Computed values

compound, case, method, remark, result
a-InGaZnO₄ at a low density of 4.75 g/cm³, nearest metal to an H on metal at interstitial H (charge -1), r²SCAN, such values missed their lab check; a learned potential made the glass; some sites aren't minima in HSE06; some sites include a lasting rearrangement of the glass; most sites probably have a lower form, "magnitude of the ⁷¹Ga quadrupole coupling constant C_Q, averaged over 15 sites where the metal is Ga 25.6 MHz; absolute ⁷¹Ga C_Q (lowest of 15 sites where that metal is Ga) 13.7 MHz; maximum absolute ⁷¹Ga quadrupolar coupling constant C_Q among 15 sites where that atom is Ga 37.3 MHz; 1σ scatter in the magnitude of C_Q(⁷¹Ga) over 15 sites occupied by Ga 8.1 MHz; size of the quadrupole coupling C_Q of ⁷¹Ga (mean over the 11 sites where it's bonded to 3 O and 1 H) 26.3 MHz; size of the quadrupole coupling C_Q of ⁷¹Ga (mean over the 4 sites where it's bonded to 4 O and 1 H) 24.0 MHz"
"In-Ga-Zn oxide (amorphous, 2:1:1 metal atomic ratio)", nearest metal to an H on metal at interstitial H (charge -1), HSE06 on r2SCAN geometries, such values missed their lab check; a learned potential made the glass; some sites include a lasting rearrangement of the glass; most sites probably have a lower form, maximum absolute ⁷¹Ga quadrupolar coupling constant C_Q among 7 sites where that atom is Ga 29.5 MHz; 1σ scatter in the magnitude of C_Q(⁷¹Ga) over 7 sites occupied by Ga 9.8 MHz; size of the quadrupole coupling C_Q of ⁷¹Ga (mean over the 3 sites where it's bonded to 3 O and 1 H) 24.2 MHz; size of the quadrupole coupling C_Q of ⁷¹Ga (mean over the 4 sites where it's bonded to 4 O and 1 H) 11.0 MHz